Calculated properties

r2SCAN+rVV10 with HSE06 band edges gives a hexagonal Ti(0001) contact to rhombohedral BiAlO₃(11-20) (remark: this method failed a lab check: a barrier's change between two metals on one substrate) a ΦBn of 0.728 eV and a ΦBp of 2.95 eV. r2SCAN+rVV10 with HSE06 band edges predicts that the orthorhombic Ca₃Ti₂O₇(100)/tetragonal Cu₂ZnSnS₄(001) interface, lattice match 3 has a valence band discontinuity ΔEv (positive if higher in the film) of -1.90 eV and a conduction band discontinuity ΔEc (positive if higher in the film) of 0.804 eV. a dielectric-dependent hybrid + spin-orbit coupling gives the junction between LaGaO₃ and SrSnO₃, coherently strained to (001)-oriented KTaO₃ (remark: this method failed a lab check: barrier for electrons) a conduction band discontinuity ΔEc (positive if higher in the second layer) of -1.63 eV. r2SCAN+rVV10 gives orthorhombic TiSi(001) on top of cubic TaN(100), lattice match 2 a work of separation of 2.77 J/m2, a shortest nearest-neighbor distance across the interface of 2.09 Å and a contact potential difference Φ(film) − Φ(substrate) of 0.858 eV. r2SCAN+rVV10 predicts that P-3m1 Ni2In3(0001) on R-3m Al4C3(0001) has a shortest nearest-neighbor distance across the interface of 2.55 Å and an interface dipole potential step ΔV of 1.07 eV. r2SCAN+rVV10 predicts that PdTeSe in bilayer form has an interlayer normal stiffness of 144 GPa/nm, an interfacial shear stiffness of 49.7 GPa/nm and a vdW gap between facing atomic planes of 2.39 Å. r2SCAN+rVV10 with HSE06 band edges gives the InSe(0001) (P6₃/mmc)/cubic Si(110) interface, lattice match 3 a valence band discontinuity ΔEv (positive if higher in the film) of 0.235 eV and a conduction band discontinuity ΔEc (positive if higher in the film) of 0.241 eV. r2SCAN+rVV10 predicts that Cmcm BaPdS2(110) on P-3m1 Hf2N2S(0001), fit 2 has a work of separation of 0.577 J/m2, a shortest nearest-neighbor distance across the interface of 2.71 Å and an interface dipole potential step ΔV of -1.89 eV. r2SCAN+rVV10 predicts that trigonal Ti₃O(0001) on top of cubic GaSb(111)A has a shortest nearest-neighbor distance across the interface of 2.61 Å and an interface dipole potential step ΔV of 0.909 eV. r2SCAN+rVV10 gives cubic Pt(100) on top of cubic NdHg(110), lattice match 3 a work of separation of 4.23 J/m2, a shortest nearest-neighbor distance across the interface of 2.76 Å and a contact potential difference Φ(film) − Φ(substrate) of 2.32 eV. r2SCAN+rVV10 with HSE06 band edges predicts that the cubic CaO(100)/orthorhombic La₃TaO₇(100) interface has a valence band discontinuity ΔEv (positive if higher in the film) of -0.0884 eV and a conduction band discontinuity ΔEc (positive if higher in the film) of 0.296 eV. r2SCAN+rVV10 with HSE06 band edges predicts that a tetragonal Y₂BiO₂(103) contact to monoclinic In₆S₇(001) (remark: this method failed a lab check: a barrier's change between two metals on one substrate) has a ΦBn of -0.0120 eV and a ΦBp of 0.717 eV. HSE06 + spin-orbit coupling gives the junction between Hg₀.₁₈₇₅Cd₀.₈₁₂₅Se and ZnTe, coherently strained to (001)-oriented CdSe a conduction band discontinuity ΔEc (positive if higher in the second layer) of 1.56 eV, a valence band discontinuity ΔEv (positive if higher in the first layer) of -0.647 eV, a calculated energy gap of the first layer of 1.04 eV and a calculated energy gap of the second layer of 1.95 eV. r2SCAN+rVV10 predicts that Fm-3m Pt(100) on C2/m In2Si2O7(110) (remark: this method failed a lab check: work of separation) has a work of separation of 1.40 J/m2. r2SCAN+rVV10 predicts that Al₂O₃(0001) (corundum structure) covered by Nb(110) (remark: this method failed a lab check: a work of adhesion's change between two substrates) has a work of separation of 1.74 J/m2, a work of adhesion Wad (at most 2γ_metal) of 1.74 J/m2 and a contact angle θ of 107 deg. r2SCAN+rVV10 gives tetragonal Sn(101) on top of hexagonal K₃As(0001), lattice match 2 a shortest nearest-neighbor distance across the interface of 2.76 Å and an interface dipole potential step ΔV of 2.92 eV. r2SCAN+rVV10 with HSE06 band edges predicts that the tetragonal TeO₂(110)/tetragonal CuInS₂(101) interface has a valence band discontinuity ΔEv (positive if higher in the film) of -1.20 eV and a conduction band discontinuity ΔEc (positive if higher in the film) of 1.74 eV. r2SCAN+rVV10 predicts that a GaS/MoSe₂ van der Waals heterostructure has an interlayer binding energy of 14.7 meV/Å², a d_int of 3.51 Å and a potential step due to the interface dipole of -0.0411 eV. r2SCAN+rVV10 predicts that cubic Al(111) on top of trigonal SnS₂(0001) has a shortest nearest-neighbor distance across the interface of 2.17 Å and an interface dipole potential step ΔV of -2.09 eV. r2SCAN+rVV10 with HSE06 band edges predicts that the cubic RaF₂(110)/cubic BaSe(100) interface has a valence band discontinuity ΔEv (positive if higher in the film) of -3.46 eV and a conduction band discontinuity ΔEc (positive if higher in the film) of 1.67 eV. r2SCAN+rVV10 predicts that AlTb₃ [Pm-3m, no. 221] has an adhesion energy per unit area on Al(111) calculated with r2SCAN+rVV10 of 2.51 J/m2 and an adhesion-to-cohesion ratio for contact with aluminum (111) at the r²SCAN-rVV10 level of 1.143. r2SCAN with HSE06 band edges gives AlP(001) with a Gd overlayer (remark: this method failed a lab check: a barrier's change between two contacts on one III–V crystal; this method failed a lab check: a barrier's change between two nitrides or other such compounds on Si or Ge; 4f levels left out) a ΦBn of 0.257 eV and a ΦBp of 2.00 eV. r2SCAN+rVV10 predicts that orthorhombic ZnSb(100) on top of cubic KH(100) has a work of separation of 0.194 J/m2, a shortest nearest-neighbor distance across the interface of 3.31 Å and an interface dipole potential step ΔV of 0.876 eV. r2SCAN+rVV10 gives cubic Pt(110) on top of orthorhombic Ca₃VN₃(001), lattice match 3 (remark: this method failed a lab check: work of separation) a work of separation of 2.88 J/m2.